Calculated properties

Q: What does r2SCAN+rVV10 give for Cu2CdSiTe4 (space group Pmn2_1)?
A: The cell volume per atom is 27.6 A^3/atom.

Task: estimate the r2SCAN result for the (114) face of scheelite-type erbium orthovanadate.
Answer: surface energy γ 1.04 J m-2

Q: What does r2SCAN give for the (100) face of Co3ZnC (space group Pm-3m) (remark: on the CoZn side of (100), N next to Co and Zn, H to Co)?
A: The r2SCAN energy of NH3 fragments coadsorbed on neighboring sites is -1.04 eV.

Q: What does r2SCAN give for a neutral Mg vacancy in Mg5SeS4 (space group I4/mmm)?
A: The vacancy-induced change in total magnetic moment is 0.00 μB.

Q: What does QSGW give for ordered ZnTe0.5Se0.5 (space group R3m)?
A: The computed band-gap energy is 2.27 eV.
In the lab, ZnTe0.5Se0.5 (alloy, F-43m) shows a band gap of 2.12 eV.

Task: estimate the r2SCAN result for antiperovskite Sc3InN (space group Pm-3m).
Answer: elongation ratio of the Wulff shape 1, flatness of the minimum-surface-energy crystal shape 1, fraction of the Wulff shape covered by the predominant {hkl} family 60 %, Wulff-averaged surface energy 1.598 J m-2, formation energy E_f of 5 nm NPs -1.044 eV per atom and equilibrium crystal shape (ECS) sphericity Ψ 0.93

Task: estimate the HSE06 result for Ca2(Se2O5)(SeO3) (space group P-1).
Answer: computed lowest direct bandgap 4.97 eV

Q: What does HSE06 give for NaGeSbTe3 (space group Cm)?
A: The computed lowest direct bandgap is 0.74 eV and the computed Eg^SOC is 0.50 eV.